Computed values

barium nickelate in P6<sub>3</sub>cm, no. 185, temperature: 300
functional: r2SCAN+U
lattice thermal conductivity along c at 300 K by the Boltzmann equation in r2SCAN+U: 39.18 W/(m K)